Computed values

Task: estimate the r²SCAN result for Cs2Tl2Br3Cl3 [Fmm2] (-0.8% uniaxial strain along [010]).
Answer: electron effective mass 0.27 m_e

Task: estimate the r²SCAN result for orthorhombic tridymite (SiO2) [C2221] (-0.5% uniaxial strain along [100]).
Answer: electron effective mass 0.55 m_e
In experiments on SiO2 (amorphous), the electron mass is 0.5 m_e (film, tunnelling effective mass, thermally grown thin oxide, Fowler-Nordheim tunnelling).

Q: What does GGA-PBE give for Zr<sub>3</sub>PtS<sub>8</sub> (zirconium platinum sulfide) [R-3m] (biaxially strained by -1% in the (11-20) plane) (remark: doubtful)?
A: The electron effective mass is 0.45 m_e.

Task: estimate the LDA result for Al<sub>3</sub>As<sub>2</sub>P [P3m1].
Answer: electron effective mass 0.31 m_e

Q: What does r²SCAN give for H4MnO2Br2 [C2/m] (+3% uniaxial strain along [010], other dimensions held) (remark: not the ground state; doubtful)?
A: The electron effective mass is 1.91 m_e.

Task: estimate the TPSS result for KLiBi<sub>2</sub>O<sub>6</sub> (potassium lithium bismuth oxide) [R32] (remark: doubtful: the gap is so narrow that the bands may be inverted).
Answer: electron effective mass 0.94 m_e

Task: estimate the GGA-PBEsol result for ordered Sn<sub>0.5</sub>Si<sub>0.5</sub>Se<sub>2</sub> [C2] (biaxially strained by -4.5% in the (010) plane).
Answer: electron effective mass 0.30 m_e

Q: What does GGA-PBEsol give for Pb<sub>2</sub>ZrSnO<sub>6</sub> (lead zirconium tin oxide) [P4mm] (uniaxial [001] strain of -1.2%)?
A: The electron effective mass is 0.34 m_e.

Q: What does r²SCAN give for BaSrIn2O5 [Cc] (+1.5% uniaxial strain along [100])?
A: The electron effective mass is 0.29 m_e.

Q: What does GGA-PBE give for a nanosheet of GeSe (biaxial strain ε<sub>∥</sub> = +3%)?
A: The electron effective mass is 0.25 m_e.

Task: estimate the GGA-PBEsol result for InGaO<sub>3</sub> (indium gallium oxide) [Cm].
Answer: electron effective mass 0.18 m_e

Q: What does PBEsol+D3 give for KRbInAgCl<sub>6</sub> [F-43m]?
A: The electron effective mass is 0.26 m_e.

Task: estimate the GGA-PBE result for BaSrTi<sub>2</sub>O<sub>6</sub> (barium strontium titanium oxide) [Cm] (biaxially strained by +3% in the (001) plane, cell otherwise fixed).
Answer: electron effective mass 1.28 m_e

Q: What does revPBE give for LaTlSSe [R3m]?
A: The electron effective mass is 0.91 m_e.

Task: estimate the GGA-PBE result for Si<sub>2</sub>GeO<sub>6</sub> [C2].
Answer: electron effective mass 0.54 m_e

Q: What does GGA-PBEsol give for BaSrZr2O6 [Amm2] (-0.5% uniaxial strain along [001])?
A: The electron effective mass is 0.51 m_e.